First-principles data

scandium gold germanide ScAuGe in P63mc, No. 186; PET-MAD-S 1.6 (machine-learned potential); E_f: -0.78 eV/atom
GeSc4Te7 in P-3m1, No. 164; PET-OMAD-S (machine-learned potential) (remark: doubtful: it includes the strain energy of another functional's geometry); E_f: -0.99 eV/atom
lithium copper fluoride LiCuF2 in P4/mmm, No. 123; SevenNet-0 (machine-learned potential) (remark: doubtful: it relaxed to a cell whose proportions differ from the given one's by over 8%); E_f: -1.87 eV/atom
zirconium niobium nitride Zr2Nb3N5 in R-3m, No. 166; optB88-vdW (remark: doubtful: it includes the strain energy of another functional's geometry); E_f: -1.55 eV/atom
magnesium hafnate in I4/mcm, No. 140; SCAN (remark: doubtful: it includes the strain energy of another functional's geometry); E_f: -3.18 eV/atom
zinc silicate in Pbam, No. 55; DFT-PBEsol; E_f: -1.98 eV/atom [lab value: Zn2SiO4 (willemite, R-3): formation enthalpy -379.8 kcal/mol (298 K)]
barium calcium zirconium oxide BaCaZr2O6 in Fm-3m, No. 225; DFT-PBE (remark: doubtful); E_f: -3.17 eV/atom
ordered Al0.4Sc0.6N in Immm, No. 71; DFT-PBEsol; E_f: -1.73 eV/atom
MgTe in Fm-3m, started as rocksalt; DFT-PBEsol; E_f: -0.83 eV/atom [lab value: MgTe (wurtzite (B4), P63mc): formation enthalpy -208 kJ/mol (298 K)]
SnS2 in Fd-3m; DFT (LDA) (remark: doubtful: it includes the strain energy of another functional's geometry); E_f: -0.52 eV/atom [lab value: SnS2 (P-3m1): formation enthalpy -167 kJ/mol, or -0.577 eV/atom (298 K)]
Li6BSi2 in P-62m, No. 189; revPBE (remark: doubtful: it includes the strain energy of another functional's geometry); E_f: 0.08 eV/atom
barium nickel selenide BaNiSe2 in R-3m, No. 166; optB88-vdW (remark: doubtful: it includes the strain energy of another functional's geometry); E_f: -0.93 eV/atom